Task: estimate the PBEsol+U result for cubic SrTiO3 (Pm-3m) (remark: doubtful: it includes the strain energy of another functional's geometry).
Answer: energy relative to the P63/mmc phase -55.23 meV atom⁻¹